DFT-r2SCAN run on Ir2Cu3Al3 intermetallic (P3m1), (11-20) facet, 10.4 Å thick film finished: average nearest-neighbor distance = 2.454 Å, slab thickness between the outermost nuclei = 8.403 Å, shortest interatomic distance d_min = 2.367 Å
DFT-r2SCAN run on PtPd2Ag6 (C2/m), (100) surface, 16.9 Å film finished: average nearest-neighbor distance = 2.800 Å, slab thickness between the outermost nuclei = 15.56 Å, shortest interatomic distance d_min = 2.693 Å
DFT-r2SCAN run on TaV2Fe3 intermetallic (P4/mmm), (110) facet, 9.9 Å thick film finished: average nearest-neighbor distance = 2.397 Å, slab thickness between the outermost nuclei = 8.168 Å, shortest interatomic distance d_min = 2.277 Å
DFT-r2SCAN run on Ag2AuIn intermetallic (P3m1), (11-20) facet, 9.0 Å thick film finished: average nearest-neighbor distance = 2.797 Å, slab thickness between the outermost nuclei = 8.616 Å, shortest interatomic distance d_min = 2.736 Å
DFT-PBEsol run on FeCo2B (iron cobalt boride) (Pnma), (010) facet, 6.5 Å thick film finished: average nearest-neighbor distance = 2.000 Å, slab thickness between the outermost nuclei = 5.524 Å, shortest interatomic distance d_min = 1.958 Å
DFT-r2SCAN run on Sr2Ca intermetallic (I4/mmm), (110) facet, 14.5 Å thick film finished: average nearest-neighbor distance = 4.022 Å, slab thickness between the outermost nuclei = 11.97 Å, shortest interatomic distance d_min = 3.941 Å
DFT-r2SCAN run on BaVS3 (C2221), (110) surface, 22.9 Å film finished: average nearest-neighbor distance = 2.450 Å, slab thickness between the outermost nuclei = 21.90 Å, shortest interatomic distance d_min = 2.124 Å
DFT-r2SCAN run on Hf2AgCu intermetallic (P4mm), (110) facet, 11.7 Å thick film finished: average nearest-neighbor distance = 2.744 Å, slab thickness between the outermost nuclei = 9.572 Å, shortest interatomic distance d_min = 2.627 Å
DFT-r2SCAN run on arsenopyrite-type FeAsSe (010), 14.5 Å thick film finished: average nearest-neighbor distance = 2.304 Å, slab thickness between the outermost nuclei = 13.35 Å, shortest interatomic distance d_min = 2.223 Å
DFT-HSE06 run on ordered Mg0.4Cd0.4Zn0.2S (010) (Cm), 6.0 Å thick film finished: average nearest-neighbor distance = 2.377 Å, slab thickness between the outermost nuclei = 4.373 Å, shortest interatomic distance d_min = 2.258 Å
DFT-r2SCAN run on NbPtGe (niobium platinum germanide) (Pnma), (010) facet, 3.9 Å thick film finished: average nearest-neighbor distance = 2.482 Å, slab thickness between the outermost nuclei = 2.800 Å, shortest interatomic distance d_min = 2.425 Å
DFT-r2SCAN run on Cu2GeS2Se (010) (Imm2), 11.2 Å thick film finished: average nearest-neighbor distance = 2.240 Å, slab thickness between the outermost nuclei = 9.520 Å, shortest interatomic distance d_min = 2.199 Å
DFT-PBEsol run on Hf2FeCu intermetallic (P4/mmm), (110) facet, 4.4 Å thick film finished: average nearest-neighbor distance = 2.497 Å, slab thickness between the outermost nuclei = 2.227 Å, shortest interatomic distance d_min = 2.458 Å
DFT-r2SCAN run on D0a MoNi3 (001), 4.4 Å thick film finished: average nearest-neighbor distance = 2.406 Å, slab thickness between the outermost nuclei = 2.755 Å, shortest interatomic distance d_min = 2.383 Å
DFT-r2SCAN run on TiMoSi (titanium molybdenum silicide) (Pnma), (001) facet, 8.0 Å thick film finished: average nearest-neighbor distance = 2.514 Å, slab thickness between the outermost nuclei = 6.355 Å, shortest interatomic distance d_min = 2.474 Å
DFT-r2SCAN run on antiperovskite Cr3NAs (100), 5.3 Å thick film (remark: doubtful) finished: average nearest-neighbor distance = 2.016 Å, slab thickness between the outermost nuclei = 4.481 Å, shortest interatomic distance d_min = 1.881 Å
DFT-r2SCAN run on Sc8InS4 (I4/m), (101) surface, 3.4 Å film finished: average nearest-neighbor distance = 2.597 Å, slab thickness between the outermost nuclei = 2.542 Å, shortest interatomic distance d_min = 2.519 Å
DFT-r2SCAN run on OsTe2 (osmium telluride) (Pnnm), (010) facet, 12.8 Å thick film finished: average nearest-neighbor distance = 2.600 Å, slab thickness between the outermost nuclei = 11.48 Å, shortest interatomic distance d_min = 2.507 Å
DFT-r2SCAN run on Ni5Al intermetallic (P-62m), (10-10) facet, 14.9 Å thick film finished: average nearest-neighbor distance = 2.428 Å, slab thickness between the outermost nuclei = 13.51 Å, shortest interatomic distance d_min = 2.377 Å
DFT-r2SCAN run on SrIrCoB2 (strontium iridium cobalt boride) (I-4m2), (100) facet, 3.7 Å thick film finished: average nearest-neighbor distance = 2.145 Å, slab thickness between the outermost nuclei = 2.636 Å, shortest interatomic distance d_min = 1.937 Å
DFT-PBEsol run on Ag5Se (silver selenide) (P-62m), (10-10) facet, 13.1 Å thick film finished: average nearest-neighbor distance = 2.732 Å, slab thickness between the outermost nuclei = 12.39 Å, shortest interatomic distance d_min = 2.598 Å
DFT-r2SCAN run on RuNi4Al5 (P4/mmm), (110) surface, 4.1 Å film finished: average nearest-neighbor distance = 2.451 Å, slab thickness between the outermost nuclei = 2.288 Å, shortest interatomic distance d_min = 2.428 Å
DFT-r2SCAN run on ordered NiGe0.5Si0.5 (010) (Pmc21), 16.9 Å thick film finished: average nearest-neighbor distance = 2.283 Å, slab thickness between the outermost nuclei = 15.68 Å, shortest interatomic distance d_min = 2.205 Å
DFT-PBEsol run on SrScIn intermetallic, (100)-oriented film, thickness: approx. 7 Å, indexing: ordered cell, substitution: Al for outermost In finished: average nearest-neighbor distance = 2.996 Å, z_max − z_min of the atomic positions = 4.613 Å, shortest interatomic distance between a substituted site and the remainder of the film = 2.752 Å
DFT-PBEsol run on Zr2Sn intermetallic, (100)-oriented film, around 8 angstroms thick, outermost tin swapped out for germanium finished: average nearest-neighbor distance = 2.773 Å, z_max − z_min of the atomic positions = 6.173 Å, shortest interatomic distance between a substituted site and the remainder of the film = 2.721 Å
DFT-r2SCAN run on Zr4VCN4 (I4mm), (110) surface, 9.0 Å film finished: average nearest-neighbor distance = 2.161 Å, slab thickness between the outermost nuclei = 6.969 Å, shortest interatomic distance d_min = 2.067 Å
DFT-r2SCAN run on MgSc2Au2 intermetallic (P4/mbm), (100) facet, 11.5 Å thick film finished: average nearest-neighbor distance = 2.775 Å, slab thickness between the outermost nuclei = 9.903 Å, shortest interatomic distance d_min = 2.728 Å
DFT-PBEsol run on CmPd3, (111)-oriented film, ~7 Å thick, outermost Cm replaced by Zr finished: average nearest-neighbor distance = 2.788 Å, z_max − z_min of the atomic positions = 4.561 Å, shortest interatomic distance between a substituted site and the remainder of the film = 2.739 Å
DFT-HSE06 run on CsPdCl3 (cesium palladium chloride) (Ibam), (110) facet, 8.3 Å thick film finished: average nearest-neighbor distance = 2.532 Å, slab thickness between the outermost nuclei = 6.931 Å, shortest interatomic distance d_min = 2.282 Å
r2SCAN+rVV10 run on PtNb2Te6 (C2/m), sheet, 2 layers finished: average nearest-neighbor distance = 2.714 Å, z_max − z_min of the atomic positions = 11.03 Å, mean spacing of neighbouring layers = 6.809 Å
DFT-r2SCAN run on Mg2Hf2Ti intermetallic (I4/mmm), (110) facet, 6.4 Å thick film finished: average nearest-neighbor distance = 2.938 Å, slab thickness between the outermost nuclei = 4.324 Å, shortest interatomic distance d_min = 2.818 Å
DFT-PBEsol run on CaMg5Sn6 intermetallic, (010)-oriented film, ~14 Å thick ({110} of the parent tetragonal lattice), outermost Mg replaced by Ag finished: average nearest-neighbor distance = 3.016 Å, z_max − z_min of the atomic positions = 11.91 Å, shortest interatomic distance between a substituted site and the remainder of the film = 2.860 Å